Computed values

tetragonal PTO in P4mm, $\mathrm{Pd_{Ti}}$ defect by r²SCAN (remark: this charge state isn't settled) -> d$_{min}$(Pd–O), q = +2 1.96 Å, off-center distance of the Pd dopant, charge state +2 0.40 Å
rhombohedral YOF in R-3m, Pd on Y's site by HSE -> d$_{min}$(Pd–O), q = -2 2.11 Å, off-center distance of the Pd dopant, charge state -2 0.96 Å, d$_{min}$(Pd–O), q = -3 2.06 Å, off-center distance of the Pd dopant, charge state -3 1.10 Å
magnesium aluminate spinel in Fd$\bar{3}$m, $\mathrm{Pd_{Al}}$ defect by r²SCAN -> d$_{min}$(Pd–O), q = -3 2.09 Å, off-center distance of the Pd dopant, charge state -3 0.92 Å